DFT results

Bi2Se2S [R-3m] by r²SCAN+rVV10 → electrons per atom (filled shells, Bi 6s) 2.0, band centre from the valence band top (filled shells, Bi 6s) -10.43 eV, electrons per atom (filled shells, Bi 6p) 2.3, electrons per atom (filled shells, Se 4p) 4.4, band centre from the valence band top (filled shells, Se 4p) -2.41 eV, electrons per atom (filled shells, S 3p) 4.7
ferroelectric rubidium dihydrogen orthophosphate [Fdd2] by r2SCAN → electrons per atom (filled shells, Rb 4p) 6.0, band centre from the valence band top (filled shells, Rb 4p) -8.01 eV, electrons per atom (filled shells, H 1s) 0.4, band centre from the valence band top (filled shells, H 1s) -7.14 eV, electrons per atom (filled shells, P 3p) 1.1, band centre from the valence band top (filled shells, P 3p) -4.77 eV
Na2Pd3Si [R-3m] by r2SCAN → electrons per atom (filled shells, Pd 4d) 9.4, band centre from the Fermi level (filled shells, Pd 4d) -2.87 eV, electrons per atom (filled shells, Si 3p) 2.9, band centre from the Fermi level (filled shells, Si 3p) -3.31 eV
Sc2IrCuGa4 [Amm2] by r2SCAN → electrons per atom (filled shells, Ga 4s) 1.1, band centre from the Fermi level (filled shells, Ga 4s) -6.97 eV, electrons per atom (filled shells, Ga 4p) 2.4, band centre from the Fermi level (filled shells, Ga 4p) -3.38 eV